Computed values

Within DFT-HSE06, a Sb-on-Mg substitution (Sb_Mg) in periclase (magnesia) is found to have a distance from the Sb atom to its nearest neighbour, O (charge +3) of 1.98 Å, a displacement of the Sb atom from the lattice site (charge +3) of 0.01 Å, a distance from the Sb atom to its nearest neighbour, O (charge +1) of 2.21 Å, a displacement of the Sb atom from the lattice site (charge +1) of 0.00 Å, a distance from the Sb atom to its nearest neighbour, O (charge 0) of 2.27 Å and a displacement of the Sb atom from the lattice site (charge 0) of 0.02 Å.
An In atom (neighbours O at 2.08, 2.11, 2.11, 2.15 and 2.21 Å; nearest metal In at 3.12 Å; 2.4 Å from the defect) at interstitial H (charge +1; as a hydroxyl; nearest metals In at 2.4 Å, In at 2.4 Å, In at 2.8 Å, In at 2.9 Å and In at 3.3 Å) in amorphous In2O3 was studied in DFT-r2SCAN (remark: not checked against measurements; a learned potential made the glass; without the cell's charged background, about 0.2 eV higher per unit of positive charge; with the core hole its sign may differ), where its initial-state In 1s binding-energy shift (relative to its element's mean in the defect-free film) equals 0.12 eV and its initial-state In 1s binding-energy shift (relative to the same atom without the defect) equals 0.37 eV.
boron-doped TiO2 anatase with interstitial hydrogen (1 B in place of Ti and 1 H_int in 8 formula units) (lowest arrangement found, stress-free, space group P1, the ideal anatase cell's axes a ≤ b) was studied in PBEsol on r2SCAN+rVV10 geometries (remark: not checked against measurements), where its mean Born effective charge of Ti along a equals 5.97 e, its mean Born effective charge of Ti along b equals 6.38 e, its mean Born effective charge of Ti along c equals 5.24 e, its mean Born effective charge of B along a equals 2.92 e, its mean Born effective charge of B along b equals 2.07 e and its mean Born effective charge of B along c equals 3.23 e.
Within r2SCAN+rVV10, bis(cyclopentadienyl)dihydridomolybdenum adsorbed on amorphous Al2O3 surface with an OH density of 7.2 nm⁻² (1.11 nm² cell) (remark: one patch of a glass that a learned potential made; the slab has a lower form) is found to have a shortest distance from the molecule's H to the surface's Al of 1.94 Å, an elongation of the molecule's most stretched Mo-C bond on adsorption of 5 % and a net Bader charge of the adsorbed molecule of 0.03 e.
Within rev-vdW-DF2, Al(CH3)_ads on molybdenum (110) is found to have a net Bader charge on the adsorbate of 0.49 e, a work function change on adsorption (one adsorbate per 1.12 nm²) of -0.08 eV and a highest harmonic wavenumber of the adsorbate of 3018 cm-1.
An O atom (in a molecule with no bond to the surface; bonded to C; one of 6 alike) of intact adsorbed dicobalt hexacarbonyl tert-butylacetylene on non-crystalline SiO2 carrying 4.1 Si-CH3 terminations per nm² of surface (coverage 0.69 per nm²) was studied in PBEsol ΔSCF on r2SCAN+rVV10 geometries (remark: its lab check passed, but had no case like this; one small patch, and a learned potential made the glass), where its core-level O 1s binding energy (from the vacuum level of the adsorbate-free surface, calibrated to one measured line) equals 538.52 eV and its core-level O 1s binding-energy shift (relative to the substrate's own line) equals 1.22 eV.
Within rev-vdW-DF2, atomic O adsorbed on Si-terminated IrSi(011) (axes b < a < c) is found to have a net Bader charge on the adsorbate of -1.27 e, a work function change on adsorption (one adsorbate per 1.57 nm²) of 0.24 eV and a highest harmonic wavenumber of the adsorbate of 739 cm-1.
Within HSE06 ΔSCF, an O atom (bonded to 2 Si at 1.63 to 1.64 Å with an angle of 125°; 2.5 Å from the defect's centre; 1.1 Å into the amorphous SiO2 from the interface) at interstitial H (charge +1; 1.4 Å into the Si from the interface) in a stack of SiO2/Si(110) (remark: atoms' shifts narrowly missed their lab check; one small model of the interface) is found to have a core-level O 1s binding-energy shift (relative to the same atom without the defect) of 0.73 eV.